Calculated properties

HSE06 hybrid DFT predicts that the (11-20) surface of PdCu (R-3m) (9.4 Å film) (remark: doubtful: it includes the strain energy of another functional's geometry) has a surface energy σ of 1.51 J/m2. r2SCAN meta-GGA gives the (11-20) surface of Sc2SiS (R-3m) (7.4 Å film) a surface energy σ of 1.40 J/m2.